According to vdW-DF3-opt1, the (11-20) surface of ZnHfN2 (R-3m) (9.9 Å film) (remark: doubtful: it includes the strain energy of another functional's geometry) has a surface energy γ of 1.46 J/m².
According to r²SCAN, the (001) surface of Zr4TaN4 (I4/m) (6.9 Å film) has a surface energy γ of 1.71 J/m².
At the MACE-MPA-0 (machine-learned potential) level, the (110) facet of tetragonal TiPd (No. 123) (21.7 Å film) shows a surface energy γ of 1.73 J/m².
According to r2SCAN+rVV10, the (11-20) facet of trigonal CsYMnBr₆ (No. 149) (10.5 Å film) has a surface energy γ of 0.27 J/m².
At the r²SCAN level, the (100) facet of tetragonal RbKCaH₄ (No. 107) (11.0 Å film) shows a surface energy γ of 0.30 J/m².
According to r²SCAN, the (100) facet of tetragonal ordered In₀.₂Ga₀.₈As₀.₄Sb₀.₆ (No. 119) (6.4 Å film) has a surface energy γ of 0.58 J/m².
At the HSE level, the (110) facet of cubic NbCoNiAl (No. 216) (10.4 Å film) (remark: doubtful: it includes the strain energy of another functional's geometry) shows a surface energy γ of 2.26 J/m².
At the TM level, the (100) facet of tetragonal Hf₂Au₃ (No. 129) (7.0 Å film) (remark: doubtful: it includes the strain energy of another functional's geometry) shows a surface energy γ of 2.32 J/m².
At the PET-MAD-S 1.6 (machine-learned potential) level, the (010) facet of monoclinic Sr₂Ag₂ZrS₅ (No. 12) (3.9 Å film) shows a surface energy γ of 0.47 J/m².
At the HSE level, the (311) facet of fluorite-type platinum dialuminide (10.7 Å film) (remark: doubtful: it includes the strain energy of another functional's geometry) shows a surface energy γ of 1.82 J/m².
According to r²SCAN, the (010) facet of monoclinic ordered Bi₂Se₀.₅Te₂.₅ (No. 12) (6.5 Å film) (remark: doubtful: it includes the strain energy of another functional's geometry) has a surface energy γ of 0.41 J/m².
At the GGA-PBEsol level, the (11-20) surface of AuCoS2 (P63/mmc) (8.3 Å film) shows a surface energy γ of 0.86 J/m².
At the GGA-PBEsol level, the (100) facet of tetragonal CaAg₂Zn₂ (No. 139) (8.2 Å film) shows a surface energy γ of 0.92 J/m².
At the HISS level, the (111) surface of La6In2N (Fm-3m) (17.5 Å film) (remark: doubtful: it includes the strain energy of another functional's geometry) shows a surface energy γ of 0.84 J/m².
According to HSE03, the (110) surface of MgScZr2 (P4mm) (8.9 Å film) (remark: doubtful: it includes the strain energy of another functional's geometry) has a surface energy γ of 1.35 J/m².
At the HSE level, the (100) facet of tetragonal K₂MgGeS₄ (No. 121) (11.4 Å film) shows a surface energy γ of 0.23 J/m².
At the r²SCAN level, the (11-20) facet of hexagonal Nb₄AgSnC₂ (No. 187) (4.8 Å film) shows a surface energy γ of 2.11 J/m².
According to PET-OMat-S (machine-learned potential), the (001) facet of orthorhombic VCr₃ (No. 63) (4.0 Å film) has a surface energy γ of 3.03 J/m².
At the SCAN+rVV10 level, the (001) facet of monoclinic ordered In₀.₅GaAl₀.₅S₃ (No. 15) (12.4 Å film) (remark: doubtful: it includes the strain energy of another functional's geometry) shows a surface energy γ of 0.62 J/m².
At the rMS-RPBEl level, the (100) surface of BaH2TeO2F4 (Pmn21) (12.3 Å film) (remark: doubtful: it includes the strain energy of another functional's geometry) shows a surface energy γ of 0.06 J/m².
At the GGA-PBEsol level, the (101) surface of Zr5AlPb2 (I4/mcm) (9.9 Å film) shows a surface energy γ of 1.68 J/m².
At the GGA-PBEsol level, the (10-11) facet of trigonal Cu₂SnP₂ (No. 164) (5.9 Å film) shows a surface energy γ of 0.59 J/m².
According to PET-OMat-S (machine-learned potential), the (100) facet of tetragonal LaZnNiGe₂ (No. 119) (8.3 Å film) has a surface energy γ of 1.07 J/m².
At the HSE level, the (010) surface of MgCdTe2 (C2/m) (6.3 Å film) (remark: doubtful: it includes the strain energy of another functional's geometry) shows a surface energy γ of 0.54 J/m².
At the HISS level, the (100) facet of tetragonal FePt₂Ni (No. 119) (5.6 Å film) (remark: doubtful: it includes the strain energy of another functional's geometry) shows a surface energy γ of 1.80 J/m².
At the r²SCAN level, the (010) surface of CuGe2P3 (Cc) (11.3 Å film) shows a surface energy γ of 0.89 J/m².
At the optB88-vdW level, the (010) facet of orthorhombic Pt₅In (No. 65) (17.9 Å film) (remark: doubtful: it includes the strain energy of another functional's geometry) shows a surface energy γ of 2.09 J/m².
At the PET-OMat-S (machine-learned potential) level, the (11-20) surface of Sc2Pd3Sn2 (R3m) (9.1 Å film) shows a surface energy γ of 1.07 J/m².
At the HSE12 level, the (11-20) surface of Cd3HgS2Se2 (R3m) (10.5 Å film) (remark: doubtful: it includes the strain energy of another functional's geometry) shows a surface energy γ of 0.31 J/m².
According to r2SCAN+SOC, the (010) surface of W7Ag (Cmmm) (8.9 Å film) (remark: doubtful: it includes the strain energy of another functional's geometry) has a surface energy γ of 3.09 J/m².
At the r²SCAN level, the (010) facet of monoclinic PbCd₂ZnSe₄ (No. 8) (8.5 Å film) shows a surface energy γ of 0.20 J/m².
According to HSE, the (11-20) facet of rhombohedral BeZn₄S₃Te₂ (No. 160) (7.9 Å film) has a surface energy γ of 0.10 J/m².